Simulation summary

Crystal  Space group  Case  Theory  Remark  Result
clean NiAl(110) slab  -  O atom (bonded to C, and to Al of the surface; one of 2 alike) of intact adsorbed CO2, adsorption density 1.08 nm⁻²  PBEsol ΔSCF on r2SCAN+rVV10 geometries  not checked against measurements; at best metastable, as a reacted form is lower  O 1s core-level shift (CLS) from O bound to C in gas-phase CO2 after conversion to the vacuum scale by adding the adsorbate-free surface's work function -5.39 eV
SiO2 on (001)-oriented Si0.5Ge0.5 strained to match the silicon lattice  -  O atom (bonded to 2 Si at 1.60 to 1.64 Å with an angle of 150°; 3.0 Å from the defect's centre; 4.2 Å into the amorphous SiO2 from the interface) at interstitial H (charge -1; 4.5 Å into the amorphous SiO2 from the interface) in a stack  HSE06 ΔSCF  atoms' shifts narrowly missed their lab check; one small model of the interface; the alloy is an ordered stand-in  ΔEB(O 1s) referenced to the average line position inside the a-SiO2 layer without the defect -1.10 eV
monoclinic HfO2(001) on amorphous SiO2  -  O atom (bonded to 1 H at 0.96 Å and 3 Hf at 2.18 to 2.28 Å; bonded to the added H; 4.5 Å into the monoclinic HfO2 from the interface) at interstitial H (charge +1; 4.8 Å into the monoclinic HfO2 from the interface) in a stack  HSE06 ΔSCF  atoms' shifts narrowly missed their lab check; one small model of the interface  O 1s core-level shift relative to the mean binding energy inside the defect-free monoclinic HfO2 2.33 eV
hydroxylated monoclinic ZrO2(-111) surface (4.5 bridging OH/nm²)  -  O atom (bonded to Ru; accepting an H bond from O; one of 2 alike) of intact adsorbed RuO4, adsorption density 0.75 nm⁻²  r2SCAN ΔSCF on r2SCAN+rVV10 geometries  not checked against measurements; a bond of the surface opens; less sure, as electrons probably drifted into a level that the hole pulls down  O 1s core-level shift with respect to Ru-bound O in gaseous RuO4 -3.59 eV; final-state contribution to the O 1s core-level shift relative to O bonded to Ru in gas-phase RuO4 -2.46 eV
low-density a-InGaZnO4 model with ρ = 5.53 g·cm⁻³  -  O atom (of a hydroxyl; neighbours In at 2.06 Å (which has 5 O), In at 2.10 Å (6 O); H at 0.988 Å; 0.99 Å from the defect) at interstitial H (charge +1; as a hydroxyl; nearest metals In at 2.6 Å, In at 2.6 Å, Ga at 2.8 Å, Zn at 3.1 Å and In at 3.1 Å)  r2SCAN ΔSCF  a learned potential made the glass; includes a lasting rearrangement of the glass; without the cell's charged background, about 0.2 eV higher per unit of positive charge  ΔBE(O 1s) relative to the O mean in the defect-free film 1.16 eV
TiN(001)/m-HfO2(010)/TiN(001) stack with 3.7 extra O atoms per nm²  -  added O atom (bonded to 5 Ti at 2.10 to 2.24 Å; in the electrode's outer plane) at O on N's site (in the electrode's outer plane) in a stack  LAK ΔSCF on r2SCAN geometries  atoms' shifts narrowly missed their lab check; one small model of the interface; the shift's zero is unsure by a few tenths of an eV  ΔEB(O 1s) with respect to the mean EB 3 to 5.5 Å from the metal in monoclinic HfO2(010) without the defect -0.23 eV
clean (111) surface of copper  -  O atom (bonded to H and C) of intact adsorbed acetic acid, adsorption density 1.14 nm⁻²  r2SCAN ΔSCF on r2SCAN+rVV10 geometries  not checked against measurements  XPS chemical shift of O 1s vs. O bonded to H and C in the free AcOH molecule, corrected by adding the adsorbate-free surface's work function -1.76 eV; initial-state part of the O 1s shift (relative to O bonded to H and C in gaseous AcOH, after adding the adsorbate-free surface's work function) 1.21 eV; final-state (screening) part of the O 1s shift (relative to O bonded to H and C in gaseous AcOH, after adding the adsorbate-free surface's work function) -2.97 eV
amorphous Ga2O3  -  O atom (neighbours Ga at 1.83 Å (which has 4 O), Ga at 1.84 Å (4 O), Ga at 1.86 Å (4 O); 2.45 Å from the defect) at an O vacancy holding one H (charge +1; as H on metal; the missing O was bonded to 3 Ga; nearest metals Ga at 1.8 Å, Ga at 1.8 Å, Ga at 2.6 Å, Ga at 3.1 Å and Ga at 3.4 Å)  r2SCAN ΔSCF  not checked against measurements; a learned potential made the glass; without the cell's charged background, about 0.2 eV higher per unit of positive charge  ΔBE(O 1s) relative to the O mean in the defect-free film 0.64 eV
quartz (SiO2)  P3_221  As substituting for Si (As_{Si}), charge -1, atom: O with 1 Si at 1.61 Å and 1 As at 1.83 Å, 1.8 Å from the defect  HSE06 ΔSCF on r2SCAN geometries  such values missed their lab check  O 1s core-level binding energy shift from the defect-free crystal -2.13 eV
Al2O3 on Al0.25Ga0.75N(0001)  -  O atom (bonded to 3 Al at 1.77 to 1.81 Å; 5.4 Å into the amorphous Al2O3 from the interface at the Ga face (0001) of Al0.25Ga0.75N) in a stack  PBEsol ΔSCF on HSE06 geometries  atoms' shifts narrowly missed their lab check; one small model of the interface; the glass has partly ordered  EB − ⟨EB⟩ for O 1s (average taken inside the amorphous Al2O3) 0.41 eV; initial-state ΔBE(O 1s) vs. mean line in the a-Al2O3 interior 0.22 eV; final-state contribution to the O 1s core-level shift relative to the mean line inside the amorphous Al2O3 0.19 eV
orthorhombic HfO2(100) on amorphous Al2O3  -  O atom (bonded to 1 Al at 1.75 Å and 2 Hf at 2.10 to 2.13 Å; at the interface) in a stack  HSE06 ΔSCF  atoms' shifts narrowly missed their lab check; one small model of the interface  O 1s binding energy shift with respect to the average peak position within the orthorhombic HfO2 -0.09 eV
uncovered (111) face of CoSi2 with a terminal silicon–cobalt–silicon trilayer  -  O atom (bonded to C; O-C 1.18 Å) of intact adsorbed CoCp(CO)2, adsorption density 0.91 nm⁻²  RPBE ΔSCF on r2SCAN+rVV10 geometries  not checked against measurements; partly dissociated, with a bond stretched by over 18%  core-level O 1s binding-energy shift (relative to O bonded to C in gaseous CoCp(CO)2, after adding the adsorbate-free surface's work function) -2.67 eV
a-InGaZnO (In:Ga:Zn = 2:1:1)  -  O atom (neighbours Ga at 1.84 Å (which has 3 O), Ga at 1.85 Å (4 O), In at 2.32 Å (5 O); 2.38 Å from the defect) at an O vacancy holding one H (charge -1; as H on metal; the missing O was bonded to 1 In, 1 Ga and 2 Zn; nearest metals In at 1.8 Å, Zn at 2.0 Å, Zn at 2.3 Å, Ga at 2.7 Å and Ga at 3.5 Å)  LAK ΔSCF on r2SCAN geometries  not checked against measurements; a learned potential made the glass; it may ionize in a larger cell; metals trap two of the electrons, and in HSE06 such forms are almost never as stable as charge +1; without the cell's charged background, about 0.2 eV higher per unit of positive charge  ΔBE(O 1s) relative to the O mean in the defect-free film -0.15 eV
MgO  -  N–vacancy defect pair (N_{O}–v_{O}), charge -1, atom: O with 6 Mg at 2.06 to 2.15 Å, 3.0 Å from the defect  PBEsol ΔSCF on r2SCAN geometries  such values missed their lab check  O 1s core-level binding energy shift from the defect-free crystal -0.61 eV
a-InGaZnO (In:Ga:Zn = 4:2:3)  -  O atom (of a hydroxyl; neighbours Zn at 2.02 Å (which has 4 O), In at 2.29 Å (6 O), Zn at 2.32 Å (5 O); H at 0.970 Å; 0.97 Å from the defect) at interstitial H (charge +1; as a hydroxyl; nearest metals Zn at 2.3 Å, Zn at 2.6 Å, Zn at 2.7 Å, In at 2.8 Å and In at 2.8 Å)  r2SCAN ΔSCF  a learned potential made the glass; without the cell's charged background, about 0.2 eV higher per unit of positive charge  ΔBE(O 1s) relative to the O mean in the defect-free film 1.75 eV
amorphous HfO2 on amorphous InGa3Zn2O8  -  O atom (bonded to 2 Ga at 1.86 to 1.87 Å and 1 Zn at 2.00 Å; 3.6 Å into the amorphous InGa3Zn2O8 from the interface) in a stack  r2SCAN ΔSCF on HSE06 geometries  atoms' shifts narrowly missed their lab check; one small model of the interface  EB − ⟨EB⟩ for O 1s (average taken inside the amorphous InGa3Zn2O8) 0.27 eV
amorphous In-Ga-Zn oxide (In:Ga:Zn = 3:1:2)  -  O atom (neighbours Zn at 1.90 Å (which has 4 O), In at 2.05 Å (5 O), In at 2.08 Å (6 O)), defect-free, quenched sample 7  LAK ΔSCF on r2SCAN geometries  not checked against measurements; a learned potential made the glass  ΔBE(O 1s) relative to the O mean in the defect-free film -0.22 eV
SiO2 on Si0.75Ge0.25(001) strained to Si  -  O atom (bonded to 2 Si at 1.57 to 1.74 Å with an angle of 152°; 3.2 Å from the defect's centre; 2.2 Å into the amorphous SiO2 from the interface) at interstitial H (charge -1; 4.3 Å into the amorphous SiO2 from the interface) in a stack  PBEsol ΔSCF on HSE06 geometries  atoms' shifts narrowly missed their lab check; one small model of the interface; the alloy is an ordered stand-in  defect-induced shift in the O 1s binding energy of the same atom -2.06 eV; initial-state part of the defect-induced O 1s BE shift (same atom, with vs. without the defect) -1.84 eV; final-state (screening) contribution to the O 1s binding energy shift relative to the same atom in the defect-free structure -0.22 eV
monoclinic HfO2  -  P substituting for Hf (P_{Hf}), charge -1, atom: O with 1 P at 1.65 Å and 2 Hf at 2.12 to 2.24 Å, 1.6 Å from the defect  r2SCAN ΔSCF  such values missed their lab check  O 1s BE shift referenced to the same crystallographic site in the pristine host 0.91 eV; O 1s core-level binding energy shift relative to the average over O sites in the perfect crystal 0.67 eV; initial-state component of the oxygen 1s XPS chemical shift, referenced to the same crystallographic site in the defect-free host 0.70 eV; final-state contribution to the O 1s core-level shift relative to the same site in the perfect crystal 0.21 eV
a-InGaZnO (In:Ga:Zn = 1:3:6)  -  O atom (of a hydroxyl; neighbours Ga at 1.99 Å (which has 4 O), Zn at 2.03 Å (4 O), Zn at 2.15 Å (4 O); H at 0.969 Å; 0.97 Å from the defect) at interstitial H (charge +1; as a hydroxyl; nearest metals Ga at 2.4 Å, Zn at 2.4 Å, Zn at 2.6 Å, Ga at 3.2 Å and Zn at 3.4 Å)  LAK ΔSCF on r2SCAN geometries  a learned potential made the glass; without the cell's charged background, about 0.2 eV higher per unit of positive charge  ΔBE(O 1s) relative to the O mean in the defect-free film 2.14 eV
TiN(111)/o-Hf0.5Zr0.5O2/TiN(111) capacitor with 5.6 excess O atoms/nm²  -  O atom (bonded to 3 Ti at 2.21 to 2.28 Å and 2 Zr at 2.23 to 2.24 Å; 2.5 Å from the defect's centre; 1.4 Å outside the electrode's outer plane that the polarization points away from) at an O vacancy (3.8 Å into the orthorhombic Hf0.5Zr0.5O2 from the electrode's outer plane that the polarization points away from) in a stack  r2SCAN ΔSCF  atoms' shifts narrowly missed their lab check; one small model of the interface; the oxide has a head-to-head domain wall  defect-induced shift in the O 1s binding energy of the same atom 0.30 eV
amorphous In-Ga-O with In:Ga = 1:1  -  O atom (neighbours In at 2.17 Å (which has 5 O), In at 2.18 Å (4 O), In at 2.25 Å (6 O), In at 2.51 Å (6 O); 2.57 Å from the defect) at an O vacancy holding one H (charge +1; as H on metal; the missing O was bonded to 3 In; nearest metals In at 2.0 Å, In at 2.1 Å, In at 2.5 Å, Ga at 3.2 Å and In at 3.5 Å)  HSE06 ΔSCF on r2SCAN geometries  not checked against measurements; a learned potential made the glass; without the cell's charged background, about 0.2 eV higher per unit of positive charge  ΔBE(O 1s) relative to the O mean in the defect-free film 0.07 eV
amorphous In-Ga-Zn oxide (In:Ga:Zn = 4:1:1)  -  O atom (neighbours Ga at 1.90 Å (which has 4 O), In at 2.23 Å (5 O), In at 2.26 Å (6 O), In at 2.28 Å (6 O); 3.59 Å from the defect) at an O vacancy holding one H (charge -1; as H on metal; the missing O was bonded to 1 In and 2 Ga; nearest metals Zn at 1.7 Å, In at 1.8 Å, In at 2.3 Å, In at 2.4 Å and Ga at 3.5 Å)  LAK ΔSCF on r2SCAN geometries  not checked against measurements; a learned potential made the glass; metals trap two of the electrons, and in HSE06 such forms are almost never as stable as charge +1; without the cell's charged background, about 0.2 eV higher per unit of positive charge  ΔBE(O 1s) relative to the O mean in the defect-free film -0.25 eV
all-amorphous SiO2-on-InGaZnO4 stack  -  O atom (bonded to 1 H at 1.00 Å, 1 Si at 1.68 Å and 1 Ga at 2.15 Å; bonded to the added H; 0.6 Å into the amorphous InGaZnO4 from the interface) at interstitial H (charge +1; at the interface) in a stack  PBEsol ΔSCF on HSE06 geometries  atoms' shifts narrowly missed their lab check; one small model of the interface; includes a wider rearrangement of the stack  ΔEB(O 1s) referenced to the average line position inside the a-InGaZnO4 layer without the defect 1.78 eV; initial-state term of the O 1s XPS chemical shift, measured from the mean peak position within the amorphous InGaZnO4 layer of the model without the defect 0.44 eV; final-state contribution to the O 1s core-level shift relative to the mean line inside defect-free amorphous InGaZnO4 1.34 eV